Simulation summary

compound, space group, system, theory, result
cubic Laves phase LaNi2, -, -, DFT (r2SCAN), crystal density 8.71 g/cm3; decomposition energy ΔE_d (compound minus competing phases) 25 meV atom⁻¹; cohesive energy of the solid 4.66 eV atom⁻¹; density of states at the Fermi level 0.50 per eV per atom
Y2Mn2O7, Fd-3m, -, DFT (r2SCAN), crystal density 5.47 g/cm3; decomposition energy ΔE_d (compound minus competing phases) -76 meV atom⁻¹; cohesive energy of the solid 6.09 eV atom⁻¹
Sc2GeTe, Cmcm, -, DFT (r2SCAN), crystal density 5.40 g/cm3; decomposition energy ΔE_d (compound minus competing phases) 93 meV atom⁻¹; cohesive energy of the solid 4.66 eV atom⁻¹; density of states at the Fermi level 0.43 per eV per atom
Ni2HfGa, P63/mmc, -, DFT (r2SCAN), crystal density 10.79 g/cm3; decomposition energy ΔE_d (compound minus competing phases) -25 meV atom⁻¹; cohesive energy of the solid 5.25 eV atom⁻¹; density of states at the Fermi level 0.56 per eV per atom
TlMgF3, Fd-3m, -, r²SCAN+rVV10, crystal density 6.45 g/cm3; decomposition energy ΔE_d (compound minus competing phases) 52 meV atom⁻¹; cohesive energy of the solid 4.41 eV atom⁻¹
CeSmN2, I41/amd, -, DFT (r2SCAN), crystal density 8.16 g/cm3; decomposition energy ΔE_d (compound minus competing phases) 0 meV atom⁻¹; density of states at the Fermi level 0.56 per eV per atom
Li2CaRh2Ga2, R-3m, -, r²SCAN+rVV10, crystal density 5.54 g/cm3; decomposition energy ΔE_d (compound minus competing phases) 114 meV atom⁻¹; cohesive energy of the solid 3.78 eV atom⁻¹; density of states at the Fermi level 0.39 per eV per atom
In2Si2O5, Iba2, nonmagnetic calculation, DFT (r2SCAN), crystal density 3.99 g/cm3; cohesive energy of the solid 5.39 eV atom⁻¹
Cu11ZnGa4, Cm, -, DFT (r2SCAN), crystal density 8.81 g/cm3; decomposition energy ΔE_d (compound minus competing phases) 10 meV atom⁻¹; cohesive energy of the solid 3.58 eV atom⁻¹; density of states at the Fermi level 0.30 per eV per atom
ZrBi3, P21/m, -, r²SCAN+D4, crystal density 10.29 g/cm3; density of states at the Fermi level 0.30 per eV per atom
AsPSe3, P21/c, -, r²SCAN+D4, crystal density 4.36 g/cm3; decomposition energy ΔE_d (compound minus competing phases) -2 meV atom⁻¹
Ni4ZnGa6Ge2, R-3m, -, DFT (r2SCAN), crystal density 7.64 g/cm3; decomposition energy ΔE_d (compound minus competing phases) 138 meV atom⁻¹; cohesive energy of the solid 3.63 eV atom⁻¹; density of states at the Fermi level 0.32 per eV per atom
MgZn2BeTe4, I-42m, -, r²SCAN+rVV10, crystal density 5.04 g/cm3; decomposition energy ΔE_d (compound minus competing phases) 20 meV atom⁻¹; cohesive energy of the solid 3.01 eV atom⁻¹
SrMo2(PO4)3, P-1, -, r²SCAN+U, crystal density 3.80 g/cm3; decomposition energy ΔE_d (compound minus competing phases) -3 meV atom⁻¹
GdY2Sc3O6(O2)3, Cm, -, DFT (r2SCAN), crystal density 4.88 g/cm3; decomposition energy ΔE_d (compound minus competing phases) 199 meV atom⁻¹; cohesive energy of the solid 6.24 eV atom⁻¹
Zr4Ge3, I-43d, -, DFT (r2SCAN), crystal density 6.98 g/cm3; decomposition energy ΔE_d (compound minus competing phases) 66 meV atom⁻¹; cohesive energy of the solid 5.76 eV atom⁻¹; density of states at the Fermi level 0.72 per eV per atom